Ga2AlAsSe2S (Cm)
functional: r2SCAN+rVV10
density: 4.39 g/cm³
cohesive energy: 3.77 eV/atom

trirutile LiFe2F6 (P42nm)
functional: r2SCAN+U
density: 3.82 g/cm³
energy above competing phases: -6 meV/atom

Ca4P6O19 (P-1)
functional: r2SCAN
density: 2.89 g/cm³
energy above competing phases: 1 meV/atom
cohesive energy: 5.68 eV/atom

Ba2SrY2Cu2PtO10 (C2/m)
functional: r2SCAN+U
density: 6.73 g/cm³
energy above competing phases: -7 meV/atom

Ba3AlP3 (Cmce)
functional: r2SCAN
density: 4.11 g/cm³
energy above competing phases: -38 meV/atom
cohesive energy: 4.08 eV/atom

Cr4Al (R-3m)
functional: r2SCAN
density: 5.91 g/cm³
energy above competing phases: -21 meV/atom
cohesive energy: 3.62 eV/atom

Sn5Te6 (R-3m)
functional: r2SCAN+rVV10
density: 6.45 g/cm³
energy above competing phases: -2 meV/atom
cohesive energy: 3.21 eV/atom
states at Fermi level: 0.42 per eV per atom

Mg2ZnTe3 (Cc)
functional: r2SCAN+rVV10
density: 4.35 g/cm³
energy above competing phases: 14 meV/atom
cohesive energy: 2.99 eV/atom

Ti6GaC3 (P21/m)
functional: r2SCAN
density: 4.97 g/cm³
energy above competing phases: 106 meV/atom
cohesive energy: 6.10 eV/atom
states at Fermi level: 0.49 per eV per atom

Ag2BeSiS4 (Pc)
functional: r2SCAN
density: 4.11 g/cm³
energy above competing phases: 6 meV/atom
cohesive energy: 3.91 eV/atom

TeSeO4 (Ima2)
functional: r2SCAN
density: 4.76 g/cm³
energy above competing phases: -11 meV/atom
cohesive energy: 3.59 eV/atom
experiment: TeSeO4 (Cc): density = 4.927 g/cm³ (X-ray diffraction)

Li2SnV3O8 (Cc)
functional: r2SCAN+U+rVV10
density: 4.79 g/cm³
energy above competing phases: 7 meV/atom

BaAl4Se7 (Pc)
functional: r2SCAN
density: 4.12 g/cm³
energy above competing phases: 16 meV/atom
cohesive energy: 4.14 eV/atom

Nb2CS MAX phase (P63/mmc)
functional: r2SCAN
density: 6.91 g/cm³
energy above competing phases: 16 meV/atom
cohesive energy: 6.78 eV/atom
states at Fermi level: 0.44 per eV per atom

MgBe2N2 (P-3m1)
functional: r2SCAN
density: 3.09 g/cm³
energy above competing phases: -93 meV/atom
cohesive energy: 4.99 eV/atom

SrTeS3 (Pna21)
functional: r2SCAN
density: 3.76 g/cm³
energy above competing phases: 13 meV/atom
cohesive energy: 3.58 eV/atom